{"formula": "NiCoSi4", "sg": "C2/m, monoclinic", "case": "applied [010]–[001] shear of +6.75%", "xc": "GGA-PBEsol", "mean distance to the nearest neighbour [Å]": 2.279, "shortest distance from Co to its first shell of neighbours [Å]": 2.266, "longest distance from Co to its first shell of neighbours [Å]": 2.339}
{"formula": "CsLaAl2As2", "sg": "Pm", "xc": "HSE06@PBE", "remark": "doubtful: the step to a band edge, which was taken from another method's bands, may not hold here", "calculated band gap [eV]": 0.65}
{"formula": "CrTaC2", "sg": "P4/mmm", "xc": "GGA-PBEsol", "magnetic moment [μB/atom]": 0.50}
{"formula": "germanium antimonide", "sg": "Fm-3m, cubic", "case": "(001) plane strained biaxially by +3%", "xc": "GGA-PBE", "volume [Å³/atom]": 26.0}